We ran HSE06-D3(BJ)//r2SCAN+rVV10 with a CCSD(T) cluster correction on the etch step (*O)3Si(NH2) + HCl(g) → (*O)2SiCl(NH2) + *OH (HCl breaking the Si-O back bond) on α-cristobalite SiO$_{2}$(101) with 4.9 NH$_{2}$ per nm² (in-plane cell area of 1.63 nm²) (remark: not checked against measurements; a proton is already shared or passed in the adsorbed state; the surface is metastable, as it has a lower form) and found that its adsorption energy before reaction (negative if bound) is -0.59 eV.